PBEsol run on Th2PPo [R-3m] finished: E_f = -1.2 eV per atom
r²SCAN run on RbPt2 [Fd-3m] finished: E_f = -0.1 eV per atom